Calculated properties

Measurements on Bi (R-3m) find a work function of 4.32 eV (mean of literature values). We ran DFT-PBE on the (0001) surface of rhombohedral Bi (space group R-3m) (19.2 Å film) and found that its workfunction is 3.91 eV.
When the (1 0 0) surface of tetragonal Ag2 Si2 Sr1 (space group I4/mmm) (6.5 Å thin film) is calculated with DFT-PBEsol, the workfunction is 3.62 eV.
We ran DFT (LDA) on a (100) thin film of Co3 O6 Pd2 Pt1 (slab thickness of about 13 Å, indexed in the ordered cell, O atoms nearest the surface replaced with S) and found that its workfunction is 5.52 eV.
When the (0 1 0) surface of orthorhombic N3 Nb2 Ti1 (space group Cmcm) (15.3 Å thin film) is calculated with DFT-PBEsol, the workfunction is 3.70 eV.